PET-OMat-S (machine-learned potential) run on Pt7PdZr in Fmm2 finished: formation energy = -0.52 eV atom⁻¹
PET-OMAD-S (machine-learned potential) run on CsZnAs in P63/mmc finished: lowest zone-centre optic mode frequency (negative when imaginary) = 44.36 cm^-1, average κ_L at 300 K = 1.901 W/(m·K), lattice thermal conductivity perpendicular to the c axis at 300 K = 2.445 W/(m·K), lattice thermal conductivity parallel to c (300 K) = 0.814 W/(m·K), directionally averaged lattice thermal conductivity at 300 K without isotope scattering = 1.925 W/(m·K)
PBEsol run on Zn3SiAl in P63mc finished: lowest zone-centre optic mode frequency (negative when imaginary) = 22.87 cm^-1
r²SCAN run on Mo3NbHf2 in R-3m finished: cell volume per atom = 18.4 A^3/atom
PET-OMat-S (machine-learned potential) run on Ge2Sn5C in Pmm2 finished: formation energy = 0.39 eV atom⁻¹
PBEsol run on BSi2P in I-42d finished: formation energy = -0.18 eV atom⁻¹
PET-OMat-S (machine-learned potential) run on TaNiAl in Imma finished: formation energy = -0.45 eV atom⁻¹
LDA run on PtTa in P4/nmm finished: c13 = 201.7 GPa, c33 = 395.7 GPa, c44 = 137.8 GPa, ν_VRH = 0.349
r²SCAN run on ordered Sn0.6Si0.4 in Imm2 finished: cell volume per atom = 28.6 A^3/atom
HSE06 run on WAl2O6 in P-31m finished: a-axis length = 4.745 Å, unit-cell parameter c = 4.267 Å, density = 6.663 g cm⁻³, average nearest-neighbor distance = 1.896 Å, average distance from Al to its 6 nearest neighbors = 1.893 Å
PET-OMat-S (machine-learned potential) run on AgBi3S6 in P-1, +1.6% uniaxial strain along [010], other dimensions held finished: strain energy = 1.927 meV per atom, uniaxial stress (tension positive) = 1.510 GPa
r²SCAN run on Hf2BiNaO6 in Imm2, -2% uniaxial strain along [001] (remark: without LO-TO splitting) finished: top zone-centre optical mode = 804 cm^-1
r²SCAN run on TiCoAl in I4mm, -1.5% uniaxial strain along [001], other dimensions held finished: in-plane ρ_0 × λ (⊥ c) = 12.27 10⁻¹⁶ Ω m², ρλ figure of merit for c-axis transport = 14.19 10⁻¹⁶ Ω m²
PBEsol run on CuCdO2 in I-42d finished: net magnetization = 0.23 μB/atom
r²SCAN run on Ni3Ti2ZrSi3 in P3m1, +3% biaxial strain in the (0001) plane, other dimensions held (remark: without LO-TO splitting) finished: top zone-centre optical mode = 341 cm^-1
PET-OMat-S (machine-learned potential) run on NaLiLaScTe4 in P2/m finished: cell volume per atom = 30.5 A^3/atom
HSE06 run on InAlGaB2N5 in Cm finished: calculated E_g = 3.19 eV
rMS-RPBEl run on ordered Ca2IrIn0.5Ga0.5N in I4/mmm finished: density of states N(E) averaged over approximately E_F ± 0.4 eV = 0.463 states/eV per atom
PET-OMAD-S (machine-learned potential) run on ZnCu2Br4 in P-42m, at 3 GPa finished: cell volume per atom = 22.3 A^3/atom
HSE06 run on NiAs-type titanium monosulphide, -1.2% uniaxial strain along [1-100] finished: calculated E_g = 0.00 eV
PBEsol run on Ir2CaGe2 in I4/mmm finished: density of states N(E) averaged over approximately E_F ± 0.2 eV = 0.282 states/eV per atom
N12 run on YCsSe2 in R3m finished: calculated minimum vertical band gap = 2.347 eV
PET-OMat-S (machine-learned potential) run on magnesium boronitride in P4/mmm, +2% biaxial strain in the (001) plane finished: strain energy = 6.302 meV per atom, average in-plane stress (tensile positive) = 4.437 GPa
HSE06 run on BiBa2Rb2Sb in P-4m2, on the lattice of K2Ba2BiSb finished: lowest zone-centre optic mode frequency (negative when imaginary) = 26.14 cm^-1